MACE-MPA-0 (machine-learned potential) predicts that LaPdGeP (P4/nmm) has a C44 of 36.33 GPa, an isotropic Poisson ratio (VRH) of 0.300, a polycrystalline longitudinal sound velocity of 4.343 km/s, a speed of sound (shear waves, polycrystal) of 2.321 km/s and a Debye characteristic temperature from elastic data of 279.5 K.

r2SCAN gives NaLiRaSnSe4 (I-4) (+3.6% strain applied along the [001] axis) (remark: without LO-TO splitting) a highest Γ-point phonon frequency of 318 cm⁻¹.